| Formula | Symmetry | Functional | Mean imaginary part of the interband dielectric function from 800 to 2500 nm |
|---|---|---|---|
| NbPdGa2 | P4/mmm | r2SCAN | 31 |